Task: estimate the rev-vdW-DF2 result for an ordered monolayer of the amine C4H11N (R-NH2 → RNH2*, R = butyl) on pristine W(110) (grafting density 4.72 molecules/nm², 1 per simulation cell) (remark: this kind of calculation missed its lab check; such changes were mostly too negative).
Answer: ΔWF upon coating -2.94 eV